Mg7Se3Te4 (R3m) by PET-MAD-S 1.6 (machine-learned potential) => single-crystal elastic constant C44 12.56 GPa, polycrystalline Poisson's ratio ν (Hill average) 0.334, isotropic aggregate V_P 4.085 km s⁻¹, polycrystalline transverse sound velocity 2.038 km s⁻¹, Debye temperature from elastic wave velocities 218.2 K